Calculated properties

DFT-r2SCAN run on V3S2, isolated sheet finished: near-Fermi-level density of states (DOS, window half-width ≈ 0.4 eV) = 0.728 states/eV per atom
DFT-PBEsol run on TiAu2 (I4/mmm), Pt substituting for Au, 1 in 18 finished: near-Fermi-level density of states (DOS, window half-width ≈ 0.4 eV) = 0.689 states/eV per atom, spin polarisation of the electronic states near the Fermi level = 8.78 %, total spin moment ms of the cell = 1.168 μ_B, max. atomic spin moment ms = 0.286 μ_B
r2SCAN+SOC run on Au2Ag (100) (#62), 11.6 Å slab finished: surface energy σ = 1.15 J/m2
DFT (LDA) run on CsPdCl3 (#72) finished: calculated VBM–CBM gap = 1.33 eV